{"compound": "SnInAg", "space_group": "No. 12", "system": "+2% strain along the [001] axis, no transverse cell relaxation", "method": "r2SCAN", "average nearest-neighbor distance [Å]": 2.847, "minimum first-shell coordination distance d_min of Ag [Å]": 2.811, "maximum distance from Ag to its first-shell neighbors [Å]": 2.961}
{"compound": "RhCs3O4", "space_group": "No. 139", "method": "AM05", "magnetization M [μB per atom]": 0.2}
{"compound": "Cu3LaP2", "space_group": "No. 164", "method": "r2SCAN", "ΔEf [eV atom⁻¹]": -0.7}
{"compound": "Sn4Ag3Ni5Zr4", "space_group": "No. 215", "method": "PET-OMat-S (machine-learned potential)", "Hill shear modulus [GPa]": 23.97, "E_VRH [GPa]": 67.63, "C11 [GPa]": 140.6, "C12 [GPa]": 118.7, "C44 [GPa]": 40.17, "νH": 0.410}
{"compound": "V5CoSi2", "space_group": "P-4m2", "method": "HSE06", "ΔEf [eV atom⁻¹]": -0.5}
{"compound": "Ni7Rh", "space_group": "No. 225", "method": "LDA", "cell volume per atom [Å³/atom]": 11}
{"compound": "Al4GaN2As3", "space_group": "No. 119", "system": "under an applied pressure of 12 GPa", "method": "r2SCAN", "a [Å]": 3.596, "unit cell dimension c [Å]": 23.63, "volumetric mass density [g/cm³]": 4.677, "average nearest-neighbor distance [Å]": 2.095, "minimum first-shell coordination distance d_min of As [Å]": 2.303, "maximum distance from As to its first-shell neighbors [Å]": 2.324}
{"compound": "CS2 (carbon disulphide)", "space_group": "No. 60", "system": "under an applied pressure of 2 GPa", "method": "EV93", "calculated E_gap [eV]": 2.6}
{"compound": "ScInSe2O8", "space_group": "P-3m1", "method": "MS2", "effective mass of electrons [m₀]": 0.60}
{"compound": "CdAg2SiTe4", "space_group": "No. 39", "method": "PBEsol", "remark": "doubtful: it relaxed to a cell whose proportions differ from the given one's by over 8%", "cell volume per atom [Å³/atom]": 31}
{"compound": "Sc2Zn", "space_group": "I4/mmm", "method": "PBEsol", "cell volume per atom [Å³/atom]": 20}
{"compound": "Bi3Ba6N2", "space_group": "No. 139", "system": "+2% strain along the [110] axis, no transverse cell relaxation", "method": "HISS", "remark": "doubtful: it relaxed to a cell whose proportions differ from the given one's by over 8%", "DOS within ~0.4 eV of EF [states/eV per atom]": 0.482, "energy relative to the unstrained structure [meV per atom]": 2.462, "tension-positive uniaxial stress [GPa]": 1.062}
{"compound": "MnCo5Tl6", "space_group": "Cmmm", "method": "PBEsol", "DOS within ~0.4 eV of EF [states/eV per atom]": 0.986, "degree of spin polarisation around EF [%]": -41.60, "maximum local spin moment [μB]": 3.569}
{"compound": "PtRu5Al6", "space_group": "Cmmm", "method": "LDA", "remark": "doubtful: it includes the strain energy of another functional's geometry", "ΔEf [eV atom⁻¹]": -0.8}
{"compound": "MnRu2Li", "space_group": "R-3m", "system": "at 3 GPa", "method": "PBEsol", "cell volume per atom [Å³/atom]": 12}
{"compound": "C3F3BrN2S3", "space_group": "No. 11", "system": "cell parameters taken from C3H3BrN2S3", "method": "LDA", "effective mass of electrons [m₀]": 2.83}
{"compound": "MnVCaP2", "space_group": "No. 119", "method": "PBEsol", "average nearest-neighbor distance [Å]": 2.461, "Ca-site bond length averaged over the 8 nearest neighbours [Å]": 3.013}
{"compound": "Ba3MoN3", "space_group": "Cmcm", "method": "HSE06", "DOS within ~0.4 eV of EF [states/eV per atom]": 0.273}
{"compound": "SnO2 (stannic oxide)", "space_group": "No. 40", "method": "r2SCAN", "volumetric mass density [g/cm³]": 3.673, "average nearest-neighbor distance [Å]": 1.945, "a [Å]": 9.700, "b lattice parameter [Å]": 9.749, "unit cell dimension c [Å]": 5.765, "Sn-site bond length averaged over the 4 nearest neighbours [Å]": 1.946, "measured": "SnO2 (cassiterite, P42/mnm): density 7 g/cm³ (synthetic)"}
{"compound": "Mn4LaCaGe4", "space_group": "No. 123", "method": "r2SCAN", "remark": "doubtful", "bulk modulus B0 [GPa]": 73}
{"compound": "Ta2Nb7", "space_group": "C2/m", "system": "at 8 GPa", "method": "r²SCAN+rVV10", "cell volume per atom [Å³/atom]": 17}
{"compound": "LuBaTe2Br", "space_group": "No. 123", "method": "HSE06", "calculated lowest direct band-gap energy E_dir [eV]": 2.021, "Hill shear modulus [GPa]": 20.06, "E_VRH [GPa]": 51.46, "C11 [GPa]": 82.17, "C12 [GPa]": 22.56, "C13 [GPa]": 13.38}
{"compound": "Ta3Ba4NaO12", "space_group": "No. 229", "system": "under +3% shear between [110] and [001]", "method": "HSEsol+SOC", "remark": "doubtful: the result may have an error that comes from the set-up or the analysis", "hole effective mass (harmonic mean over directions) [m₀]": 0.913}
{"compound": "Hf2Ni3CuAl2", "space_group": "P3m1", "system": "at 3 GPa", "method": "r2SCAN", "cell volume per atom [Å³/atom]": 14}